Computed values

InGaZnO4 (P2/m), Sn on In's site next to a vacancy of Zn, an ordered alloy / hybrid DFT (HSE06) (remark: the host may rearrange around Sn_In–v_Zn(+1); Sn_In–v_Zn can rearrange into a lower defect; shallow levels aren't counted) / highest stable charge state q_max 1 e
monoclinic hafnia, complex of an oxygen vacancy and hafnium-site titanium / hybrid DFT (HSE06) / magnetic moment (q = +2) 0 Bohr magnetons / magnetic moment (q = +1) 1 Bohr magnetons / magnetic moment (q = 0) 2 Bohr magnetons / magnetic moment (q = -1) 1 Bohr magnetons / magnetic moment (q = -2) 2 Bohr magnetons
UOSe (P4/nmm), (113) surface, ending in Se over U / DFT (r2SCAN) / shift of the outer Se atoms toward the vacuum, relative to the slab midplane -0.14 Å
tetragonal tantalum selenide TaSe₄ (No. 124) / DFT (r2SCAN) / E_f -0.6 eV atom⁻¹
tetragonal GeSiS₄ (No. 82), sulfur-on-germanium antisite defect / r²SCAN with HSE06 band edges / (2+/+) CTL above the VBM 0.53 eV / (2+/+) CTL below the CBM 3.05 eV / (+/0) CTL above the VBM 1.21 eV / (+/0) CTL below the CBM 2.37 eV / (0/-) CTL above the VBM 2.21 eV / (0/-) CTL below the CBM 1.37 eV
monoclinic barium orthogermanate (No. 14), germanium vacancy / r²SCAN with HSE06 band edges (remark: further charges may be stable) / (3+/2+) CTL above the VBM 0.82 eV / (3+/2+) CTL below the CBM 5.01 eV / (2+/+) CTL above the VBM 1.68 eV / (2+/+) CTL below the CBM 4.14 eV / (+/0) CTL above the VBM 2.28 eV / (+/0) CTL below the CBM 3.55 eV
orthorhombic potassium silver tantalum sulfide K₂AgTaS₄(001) surface (No. 70), K-terminated, with 2 S beneath, from the bulk band edges / hybrid DFT (HSE06) / valence band maximum below the vacuum level 5.5 eV
low-barium disilicate, oxygen-site carbon, Wyckoff position 4c at (0.34, 0.25, 0.04), growth conditions giving the defect its lowest formation energy / r²SCAN with HSE06 band edges (remark: further charges may be stable) / formation energy for EF in the middle of the band gap 4.01 eV
monoclinic GeSiS₃ (No. 14), sulfur-site nitrogen, crystallographic site 4e, x/a = 0.22, y/b = 0.53, z/c = 0.44 / hybrid DFT (HSE06) / (+/0) CTL above the VBM 0.42 eV / (+/0) CTL below the CBM 2.48 eV / (0/-) CTL above the VBM 0.76 eV / (0/-) CTL below the CBM 2.14 eV
monoclinic potassium europium palladium oxide KEuPdO₃(001) surface (No. 12), K-terminated, with O beneath / DFT (r2SCAN) / surface formation energy 0.5 J/m2
tetragonal cerium osmium boride CeOs₄B₄(110) surface (No. 86), Ce-terminated, with B beneath / DFT (r2SCAN) / work function φ 2.0 eV
orthorhombic silver thioarsenate (No. 31), Ag/As site exchange, charge: 0 / DFT (r2SCAN) / total energy change on exchanging the positions of two nearby atoms 2.63 eV
triclinic Ni₃Mo₂O₈(SeO₃) (No. 2), (001) surface plane, O-terminated, with 2 O beneath, from the bulk band edges / r²SCAN+U / valence band maximum below the vacuum level 7.2 eV
zinc-blende ZnTe, diffusion of interstitial indium, 1+ charge state / hybrid DFT (HSE06) (remark: The lowest form's or the saddle's largest moves, in the smaller cell and then in HSE06, add up to over 0.8 Å, so HSE06's value is less sure) / three-dimensional migration energy 0.87 eV
diamond cubic Si (Fd-3m), Al on Si's site next to C on Si's site / hybrid DFT (HSE06) / magnetic moment (q = -1) 0 Bohr magnetons
orthorhombic Zn₅Te₄S (No. 44), zinc-site aluminum, Wyck. 4d, x/a = 0, y/b = 0.41, z/c = 0.05 / r²SCAN+rVV10 with HSE06 band edges / (+/-) CTL above the VBM 1.66 eV / (+/-) CTL below the CBM 0.31 eV
monoclinic beryllium arsenide BeAs₂(001) surface (No. 15), BeAs-terminated, with 2 As beneath, from the bulk band edges / DFT (r2SCAN) / electron affinity (EA) 4.0 eV
rhombohedral magnesium cadmium selenide MgCd₄Se₅(11-20) surface (No. 160), MgCd₄Se₅-terminated, with MgCd₄Se₅ beneath / r²SCAN+rVV10 / theoretical surface band gap 1.28 eV
rhombohedral Y-Pd-Cu compound Y₂Pd₂Cu₁₅ (No. 166), neutral yttrium vacancy, yttrium-rich environment / DFT (r2SCAN) / E_f (unrelaxed) 3.96 eV / net magnetic moment change Δμ 0.0 Bohr magnetons
monoclinic ruthenium monosilicide(001) surface (No. 12), Si-terminated, with Ru beneath / DFT (r2SCAN) / shift of the outer Si atoms toward the vacuum, relative to the slab midplane -0.12 Å
monoclinic Zr(PO₄)F (No. 15), oxygen-site chlorine, 8f position, fractional coordinates 0.16, 0.01, 0.41, synthesis conditions most favouring the defect / r²SCAN with HSE06 band edges / E_form at the VBM (q = +1) -2.48 eV / E_form at the VBM (q = 0) 2.36 eV / E_form at the VBM (q = -1) 6.67 eV
rhombohedral yttrium oxyfluoride, diffusion of interstitial ruthenium, 2+ charge state / DFT (r2SCAN) (remark: r2SCAN's barrier changed by +0.42 eV from the smaller supercell to the larger, so it may not be converged in the cell's size; In r2SCAN the search met a form with two or more host atoms on other elements' sites, 3.0 eV under the path's top; If the spin changes on the way, to 2 unpaired electrons, the barrier in r2SCAN could be as low as 4.18 eV; If the spin changes on the way, to 2 unpaired electrons, the barrier in HSE06 could be as low as 4.18 eV) / migration energy for two-dimensional diffusion in the (0 0 1) plane 4.84 eV / upper limit on E_mig for 3D diffusion 5.55 eV
tetragonal cadmium antimonide CdSb₂(110) surface (No. 98), terminated by half a layer of Cd, with 2 Sb beneath / r²SCAN+rVV10 / mean surface energy γ 0.46 J/m2 / isotropic part of the mean tensile surface stress -0.1 N/m
rhombohedral octalithium plumbate (No. 148), lithium-site chromium, 18f position, fractional coordinates 0.02, 0.37, 0.88, synthesis conditions most favouring the defect / r²SCAN with HSE06 band edges (remark: further charges may be stable) / E_form at the VBM (q = -1) 8.18 eV / E_form at the VBM (q = -2) 12.15 eV / E_form at the VBM (q = -3) 16.05 eV